Calculated properties

reaction Rh(acac)(cod)* → Rh(cyclo[CH2CH2CHCHCH2CHCHCH])(acac)* + H* on Rh(211) precovered with 5.6 CH3 per nm², 1.78 nm² cell, acac: acetylacetonate, cod: 1,5-cyclooctadiene by rev-vdW-DF2 (remark: this method missed its lab check on clean surfaces' barriers) → activation barrier from the adsorbed reactant 1.11 eV, energy of the transition state relative to the gas-phase reactant 0.13 eV
wurtzite ZnO in P63mc, Ag on Zn's site next to In on Zn's site, charge +1, spin 1/2, about C1 symmetry, nucleus: Zn with 4 O at 1.96 to 1.99 Å, 3.06 Å from the atom with the most spin by PBEsol on HSE06 geometries → quadrupole coupling eQVzz/h of ⁶⁷Zn 6.72 MHz, net spin on the atom (in its Voronoi cell) 0.010 electrons
Ni-for-Si substitutional defect at the coincidence heterointerface between C54 TiSi2(001) and two stacked graphene sheets, coverage one atom per 0.59 nm², 1:4 matching of surface cells, rotation 0.1°, graphene strain -2.8% and -3.4%, lattice setting a ≤ b ≤ c by r2SCAN+rVV10 (remark: the same calculation in r2SCAN missed its lab check; an idealized interface, with no sites tried inside the graphene; the fracture surfaces are metastable) → Rice-Wang change in the work of separation per solute atom (negative if embrittling) (solute on the TiSi2 fracture surface) -0.02 eV, change in the work of separation per area (solute on the TiSi2 fracture surface) -0.01 J/m²
reaction Ni(acac)2* → Ni(acac)* + acac* on Al/Ni-terminated NiAl(110) precovered with 7.3 CH3 per nm², 1.64 nm² cell, acac: acetylacetonate by harmonic transition-state theory on rev-vdW-DF2 (remark: this method missed its lab check on clean surfaces' barriers; the layer rearranges into a higher form than its reference, and a lower one may exist; getting through the layer probably has a higher barrier; DFT didn't follow the whole path; may be too fast, as any rise to the separated fragments isn't counted) → log10 of the forward rate constant in s⁻¹ (200 °C) 9.0, log10 of the forward rate constant in s⁻¹ (300 °C) 9.7, log10 of the forward rate constant in s⁻¹ (400 °C) 10.1, log10 of the reaction probability per collision from the gas (300 °C, if the layer doesn't block it) -1.6
a-InGaZnO (In:Ga:Zn = 10:1:1), H atom (neighbours In at 1.87 Å (which has 4 O), In at 1.87 Å (5 O); nearest O at 2.61 and 2.71 Å) at an O vacancy holding two H (charge 0; as two H on metals; the missing O was bonded to 2 In and 1 Ga; nearest metals In at 1.8 Å, In at 2.1 Å, Ga at 2.9 Å, In at 3.2 Å and In at 3.5 Å) by LAK on r2SCAN geometries (remark: such values missed their lab check, which had only other elements; a learned potential made the glass) → quadrupole coupling C_Q of ²H 0.075 MHz, field-gradient asymmetry η 0.08
gas-phase dissociative electron attachment e⁻ + V(NtBu)F3 → VF3 + NtBu⁻ by r2SCAN-D4//ωB97X-D3(BJ) (remark: not checked against measurements) → thermochemical threshold energy at 0 K 3.91 eV
NaCl-type SrO with 2 Be substituted for Sr per 16 formula units, one special quasirandom structure, stress-free, space group P-1 by r2SCAN+rVV10 (remark: not checked against measurements) → mean bond length of Be 1.600 Å, shortest bond of Be 1.582 Å, effective coordination number of Be 3, largest displacement of Be from its ideal site 1.30 Å, mean bond length of Sr 2.540 Å, shortest bond of Sr 2.351 Å
AlN, pair made of a nitrogen vacancy defect and aluminum-site yttrium, charge 0, spin 1/2, about Cs symmetry, nucleus: N with 4 Al at 1.92 to 1.93 Å and 1 Y at 2.85 Å, 2.85 Å from the atom with the most spin by DD-PBE0 on HSE06 geometries → isotropic ¹⁴N hyperfine coupling a 22.1 MHz, axial ¹⁴N hyperfine coupling b (A∥ = a + 2b) 2.32 MHz, quadrupole coupling eQVzz/h of ¹⁴N 0.34 MHz, net spin on the atom (in its Voronoi cell) 0.054 electrons
the reaction Si3H8* → SiH3SiHSiH3* + H* on Ru/Si-terminated CsCl-type RuSi(110) precovered with 6.2 CO per nm², 0.97 nm² cell by harmonic transition-state theory on r2SCAN+rVV10//rev-vdW-DF2 (remark: the same calculation in rev-vdW-DF2 missed its lab check on clean surfaces' barriers; it may split as it lands; the barrier may be too high, as the path starts above the reactants' lowest state) → log10 of the forward rate constant in s⁻¹ (200 °C) 3.7, log10 of the forward rate constant in s⁻¹ (300 °C) 5.3, log10 of the forward rate constant in s⁻¹ (400 °C) 6.5
transition state for the protolysis reaction RhCl3 + HN(CH3)2 → Rh(N(CH3)2)Cl2 + HCl in the gas phase, via the spin-triplet route by ωB97X-D3(BJ) → H-Cl distance (forming bond) 1.36 Å, H-Cl Mayer bond order (forming bond) 0.79
gaseous TaEtCl, name: chloro(ethyl)tantalum by binary-encounter-Bethe (BEB) theory on G0W0 levels//ωB97X-D3(BJ) (remark: not checked against measurements; a ground state's spin is unsure) → total electron-impact ionization cross section at 8 eV 0.321 Å², total electron-impact ionization cross section at 10 eV 1.27 Å², total electron-impact ionization cross section at 12 eV 2.33 Å², total electron-impact ionization cross section at 15 eV 4.53 Å², total electron-impact ionization cross section at 20 eV 8.17 Å², total electron-impact ionization cross section at 30 eV 12.7 Å²
α-cristobalite SiO2(101) with 4.9 single silanols per nm², reaction O-H* + Fe(iPr-amd)2 → O-Fe(iPr-amd)* + HiPr-amd (first ligand exchange; iPr-amd = N,N'-diisopropylacetamidinato), 1.63 nm² cell by r2SCAN+rVV10 → length of the new Fe-O bond in the product 1.84 Å
Ta2AlC in P63/mmc, no. 194, gold interstitial migration by r2SCAN meta-GGA → magnetic moment of Au (at the transition state) 0 μB, relaxation volume (at the transition state) 15.6 Å³, shortest Au-Al distance (at the transition state) 2.32 Å, shortest Au-Ta distance (at the transition state) 2.62 Å
hydroxylated monoclinic HfO2(-111) with terminal and bridging OH densities of 2.3 and 2.3 nm⁻² respectively, band of the Hf-O stretch of OH bonded to Hf (one mode per cell) at the reacting site before the step O-H* + O-Hf(OH)3* → (O)2Hf(OH)2* + H2O (earlier: HfCl4 binds at O-H and loses Cl as HCl, then H2O replaces the grafted group's Cl with OH, releasing HCl (three times)), supercell cross-section 1.3 nm² by r2SCAN+rVV10 (remark: such values missed their lab check in r2SCAN+rVV10) → harmonic wavenumber 707 cm-1, harmonic wavenumber with D in place of H 698 cm-1
single layer of In2Te3 adopting an α-In2Se3-type lattice, in a form that is polar, but stacked as AbBaC, on its own relaxed lattice by r2SCAN meta-GGA (remark: not checked against measurements) → energy relative to the polar form 9.51 meV per 5-atom cell
tetragonal rutile SnO2, tin-site mercury, lowest-energy structure taken separately for each charge by r2SCAN meta-GGA (remark: the supercell may bias an open shell's anisotropy; not checked against measurements) → slope of the formation energy with tensile biaxial strain in the (001) plane (charge -1, Fermi level at the valence band top) -64 meV/%, slope of the formation energy with tensile strain under uniaxial stress along [100] (charge -1, Fermi level at the valence band top) -13 meV/%
a-InGaZnO (In:Ga:Zn = 1:3:2), metal with a share of the trapped electrons at an O vacancy holding one H (charge -1; with two electrons trapped on metals) by HSE06 ΔSCF on r2SCAN geometries (remark: not checked against measurements; a learned potential made the glass; without the cell's charged background, about 0.2 eV higher per unit of positive charge; some sites may ionize in a larger cell; some sites include a lasting rearrangement of the glass; most sites are probably less stable than at charge +1) → core-level In 3d binding-energy shift (relative to its element's mean in the defect-free film, mean over 13 sites where that is In) -0.56 eV, core-level In 3d binding-energy shift (relative to its element's mean in the defect-free film, lowest of 13 sites where that is In) -1.10 eV, core-level In 3d binding-energy shift (relative to its element's mean in the defect-free film, highest of 13 sites where that is In) -0.20 eV, core-level In 3d binding-energy shift (relative to its element's mean in the defect-free film, mean over the 5 sites where it's bonded to 3 O) -0.62 eV, core-level In 3d binding-energy shift (relative to its element's mean in the defect-free film, mean over the 8 sites where it's bonded to 4 O) -0.52 eV, core-level Zn 2p binding-energy shift (relative to its element's mean in the defect-free film, mean over 11 sites where that is Zn) -0.22 eV
a-InGaZnO (In:Ga:Zn = 3:1:2), O atom (bonded to 1 In, 1 Ga and 1 Zn; 3.14 Å from the defect) at interstitial H (charge -1; as H on metal; nearest metals Zn at 1.6 Å, Zn at 1.8 Å, Zn at 3.0 Å, Zn at 3.6 Å and Ga at 3.7 Å) by LAK on r2SCAN geometries (remark: such values missed their lab check; a learned potential made the glass; usually not the lowest form at this charge; includes a lasting rearrangement of the glass) → quadrupole coupling C_Q of ¹⁷O 4.88 MHz
initially bare 4H-SiC(11-20), after adsorbing 14.9 O per nm², reaction 1/2 O2(g) → O(surface), 1.07 nm² cell by RPBE//r2SCAN+rVV10 (remark: r2SCAN+rVV10 missed its lab check on metals; a lower structure may exist; a rebuilt layer, which a real surface needn't reach) → mean reaction energy (from zero up to this coverage) -3.39 eV, mean reaction energy (from 7.5 per nm² up to this coverage) -2.92 eV
gas-phase protolysis Ru(CH3)Cp(CO)2 + HCl → Ru(CH3)Cl(CO)2 + CpH by r2SCAN-D4//ωB97X-D3(BJ) (remark: the same calculation in ωB97M-V missed its lab check on transition metals' reaction enthalpies) → reaction enthalpy at 298 K 100.2 kJ/mol
amorphous In-Zn oxide (In:Zn = 1:2), Zn atom (bonded to 5 O at 1.96 to 2.49 Å), defect-free, quenched sample 3 by HSE06 on r2SCAN geometries (remark: such values missed their lab check; a learned potential made the glass) → quadrupole coupling C_Q of ⁶⁷Zn -11.8 MHz
SiHCl3 on Si0.5Ge0.5(100) where every dimer has OH on its Si atom and H on its Ge atom, these alternating sides along the row, coverage 0.82 per nm², reacted: split into SiOHCl3 (with OH from the surface, unbound) and H (on Si), 1 Si-H bond opened by RPBE-D3//r2SCAN+rVV10 (remark: not checked against measurements; one random arrangement of the alloy; other products may be lower) → reactive adsorption energy from the gas (negative if exothermic) -0.85 eV
corundum (Al2O3), pair made of aluminum-site silicon and aluminum-site silicon, charge -1, spin 1/2, about C3 symmetry, nucleus: O with 4 Al at 1.87 to 1.98 Å, 2.69 Å from the atom with the most spin, mean of 3 alike by DD-PBE0 on HSE06 geometries (remark: this charge is never the stable one) → isotropic ¹⁷O hyperfine coupling a -54.5 MHz, axial ¹⁷O hyperfine coupling b (A∥ = a + 2b) -7.74 MHz, quadrupole coupling eQVzz/h of ¹⁷O 2.28 MHz, net spin on the atom (in its Voronoi cell) 0.063 electrons
reaction Sc(MeCp)3* + H* → Sc(MeCp)2* + MeCpH* on Sc/Si-terminated ScSi(010) (axes c < a < b), MeCpH: 1-methylcyclopentadiene by harmonic transition-state theory on rev-vdW-DF2 (remark: this method missed its lab check on barriers; an adsorbed state has a lower form, perhaps behind a barrier; the saddle is only one stage's, and another may be higher; DFT didn't follow the whole path) → log10 of the forward rate constant in s⁻¹ (200 °C, per site at unit coverages) 1.4, log10 of the forward rate constant in s⁻¹ (300 °C, per site at unit coverages) 3.4, log10 of the forward rate constant in s⁻¹ (400 °C, per site at unit coverages) 4.9
polar orthorhombic (Pca21) Hf0.5Zr0.5O2 with Sc on 6.25% of the cation sites and P on 6.25% of the cation sites, stress-free, one quasi-random Hf14Zr14Sc2P2O64 cell by HSE06 hybrid DFT (remark: not checked against measurements) → calculated band gap (counting any defect levels) 5.43 eV
O interstitial near the amorphous Al2O3/amorphous In3GaZn2O8 interface, in a-In3GaZn2O8, 2.8 Å from interface 1, bonded to 1 In, 1 O and 1 Zn for q = +2, to 1 Al, 2 In and 1 Zn for q = -2 by TASK (remark: one site in one model; one charge is only metastable; the glass itself may hold the carrier; its depth differs with its charge; the same calculation in HSE06 missed its lab check) → transition level above valence band of amorphous In3GaZn2O8 (-1/-2) -0.17 eV
the reaction H2O* → OH* + H* on Ir(211) precovered with 1.6 acac per nm², 1.82 nm² cell, acac: acetylacetonate by harmonic transition-state theory on optB88-vdW//rev-vdW-DF2 (remark: the same calculation in rev-vdW-DF2 missed its lab check on clean surfaces' barriers; the layer rearranges into a lower form than its reference; the layer has a lower arrangement that the search missed; counts from the reactant's rearranged layer; the top may be too high, as its layer is in a higher form than the reactant's; the search may have missed a lower arrangement of the layer) → log10 of the forward rate constant in s⁻¹ (200 °C) 6.4, log10 of the forward rate constant in s⁻¹ (300 °C) 7.5, log10 of the forward rate constant in s⁻¹ (400 °C) 8.4
decomposition of Si2H6* to SiH3SiH2* + H* on Ni/Si-terminated NiSi(111) preloaded with 1.9 (EtCp)/nm², cell cross-section 1.54 nm^2 by harmonic transition-state theory on r2SCAN+rVV10//rev-vdW-DF2 (remark: the same calculation in rev-vdW-DF2 missed its lab check on clean surfaces' barriers) → log10 of the forward rate constant in s⁻¹ (200 °C) 12.7, log10 of the forward rate constant in s⁻¹ (300 °C) 12.4, log10 of the forward rate constant in s⁻¹ (400 °C) 12.2, log10 of the backward rate constant in s⁻¹ (300 °C, per site at unit coverages) 0.6
TiF4 adsorbed on the CH3CH(CH2)CH3-precovered Al-terminated Al3Ti(110) surface (3.6 CH3CH(CH2)CH3/nm²), cell cross-section 1.4 nm^2 by rev-vdW-DF2 → shortest bond from adsorbate Ti to surface Ti 2.62 Å, shortest bond from adsorbate Ti to surface Al 2.83 Å, shortest bond from adsorbate F to surface Al 1.85 Å, longest Ti-F bond length within the adsorbate 2.00 Å
Ge_1 on monolayer WSe2 by HSE06//r2SCAN+rVV10 (remark: the same calculation in r2SCAN+rVV10 missed its lab check on barriers) → hopping diffusion barrier in the easiest direction 0.373 eV
non-crystalline Ga-Zn oxide of metal composition Ga:Zn = 1:5, Ga atom (bonded to 4 O at 1.81 to 1.85 Å), melt-quench model no. 6, without defects by r2SCAN meta-GGA (remark: such values missed their lab check; a learned potential made the glass) → quadrupole coupling C_Q of ⁷¹Ga 6.6 MHz, field-gradient asymmetry η 0.47
near-interface H interstitial in HfO2/Si(001), 0.1 Å into the amorphous HfO2 from interface 2, the lower (001) face of Si against HfO2, bonded to 1 O at charge +1, bonded to 1 H at charge -1 by HSE06 hybrid DFT (remark: one site in one model; shallow levels aren't counted; the defect moves or rebonds away from this site; its depth differs with its charge) → stable charge with the Fermi level at the VBM of Si 1 e, stable charge with the Fermi level at the CBM of Si -1 e